First-principles data

tetragonal K$_{3}$Mn$_{2}$Cl$_{7}$ (potassium manganese chloride) (space group I4/mmm, no. 139)
functional: DFT-r2SCAN
remark: doubtful: it includes the strain energy of another functional's geometry
heat of formation: -1.9 eV per atom

phoenicochroite (CrPb$_{2}$O$_{5}$), -0.8% strain applied along the [100] axis
functional: DFT (LDA)
total energy per atom referenced to zero strain: 0.221 meV atom⁻¹
uniaxial stress σ (positive in tension): -0.585 GPa

trigonal NbReS$_{2}$Se$_{2}$ (space group P3m1, no. 156)
functional: optB88-vdW
net spin moment: 0.0 μB/atom

WMoS$_{4}$ (tungsten molybdenum sulfide), two-dimensional structure, ΔL/L$_{0}$ = +1.5% along the in-plane direction orthogonal to a shortest lattice vector, other dimensions clamped
functional: DFT-PBE
ionization energy: 5.8 eV

orthorhombic SiC (silicon carbide) (space group Pmm2, no. 25)
functional: DFT-PBEsol
remark: doubtful: it includes the strain energy of another functional's geometry
heat of formation: 0.5 eV per atom
experiment: SiC (phase not stated): formation enthalpy = -15 kcal/mol, or -0.325 eV/atom (298 K)

orthorhombic intermetallic AuAg$_{2}$CuIn$_{12}$ (space group Pmm2, no. 25), (100) plane strained biaxially by +0.8%
functional: DFT-r2SCAN
density of states within about 0.4 eV of the Fermi energy: 0.331 states/eV per atom
mean biaxial stress (tension positive): 0.565 GPa

monoclinic CdZn$_{3}$O$_{4}$ (cadmium zinc oxide) (space group Cm, no. 8), uniaxially strained by +2% along [100], zero transverse strain
functional: DFT-PBE
remark: doubtful: the gap is so narrow that the bands may be inverted
effective mass of electrons: 0.07 m_0

cubic intermetallic LaZn (space group Pm-3m, no. 221), using the YZn cell parameters
functional: DFT-PBE
elastic tensor component C$_{44}$: 52.14 GPa
orientationally averaged unscreened plasma frequency: 5.682 eV
ρ$_{0λ}$ averaged over transport directions: 9.387 10⁻¹⁶ Ω m²
isotropic Poisson ratio (VRH): 0.338
polycrystalline longitudinal elastic wave velocity v$_{l}$: 4.051 km/s
polycrystalline transverse sound velocity: 2.005 km/s

orthorhombic SrBiCuS$_{3}$ (strontium bismuth copper sulfide) (space group Cmcm, no. 63)
functional: DFT-PBE
heat of formation: -0.9 eV per atom

PbTl$_{2}$GeTe$_{2}$, two-dimensional structure, uniaxial Δa/a$_{0}$ = -1.2%, with a the shortest lattice vector
functional: DFT-PBE
WF: 5.1 eV

CrZrO3 (space group Pnma)
functional: DFT (LDA)
remark: not the ground state
net spin moment: 0.8 μB/atom

monoclinic Cr$_{3}$Te$_{4}$ (chromium telluride) (space group C2/m, no. 12), (010) plane strained biaxially by -1%
functional: PET-OMat-S (machine-learned potential)
V/N: 25 Å^3/atom

Sr2ZrTiO6 (space group Amm2)
functional: DFT-PBEsol
remark: without LO-TO splitting
top zone-centre optical mode: 768 cm^-1

monoclinic InAlPAs (space group Cc, no. 9)
functional: DFT-PBEsol
heat of formation: -0.3 eV per atom

trigonal Al$_{2}$PSb (space group P3m1, no. 156)
functional: DFT-PBEsol
remark: doubtful: the gap is so narrow that the bands may be inverted
hole effective mass (harmonic mean over directions): 0.264 m_0

monoclinic Ta$_{2}$TiVC$_{4}$ (tantalum titanium vanadium carbide) (space group C2/m, no. 12), -2.4% strain applied along the [010] axis
functional: DFT-PBE
V/N: 10 Å^3/atom

Hf1 O6 Ru1 Sr2 (space group P4/mmm, no. 123)
functional: DFT-r2SCAN
remark: doubtful
net spin moment: 0.2 μB/atom

SnS$_{2}$ (tin disulfide), two-dimensional structure
functional: DFT (LDA)
remark: without LO-TO splitting
top zone-centre optical mode: 361 cm^-1

tetragonal K$_{2}$BrI (space group P4/mmm, no. 123)
functional: PET-MAD-S 1.6 (machine-learned potential)
incompressibility: 20 GPa

trigonal NbMo$_{3}$S$_{7}$Se (space group P3m1, no. 156), (0001) plane strained biaxially by -1%
functional: PBE+D3(BJ)
density of states within about 0.4 eV of the Fermi energy: 0.189 states/eV per atom

monoclinic In$_{3}$Au$_{5}$S$_{4}$ (indium gold sulfide) (space group C2/m, no. 12)
functional: MACE-MPA-0 (machine-learned potential)
remark: doubtful: it relaxed to a cell whose proportions differ from the given one's by over 8%
V/N: 27 Å^3/atom

monoclinic intermetallic Mg$_{4}$GdZn$_{8}$ (space group C2/m, no. 12)
functional: PBE+U
net spin moment: 0.0 μB/atom

Ag3AuCu2Sn2 (space group Amm2)
functional: PET-OMat-S (machine-learned potential)
lowest zone-centre optic mode frequency (negative when imaginary): 42.58 cm^-1

bcc niobium
functional: DFT-PBEsol
density of states within about 0.2 eV of the Fermi energy: 1.467 states/eV per atom
mean carrier speed at the Fermi energy: 5.752 10⁵ m/s
Voigt–Reuss–Hill shear modulus: 33.29 GPa
Young's modulus (Voigt–Reuss–Hill average): 94.16 GPa
elastic tensor component C$_{11}$: 270.2 GPa
elastic tensor component C$_{12}$: 140.0 GPa
experiment: shear modulus = 38 GPa (bcc), Young's modulus = 103 GPa (bcc, 298 K), C11 = 246.5 GPa (bcc, single crystal, 300 K), C12 = 135 GPa (single crystal, 300 K)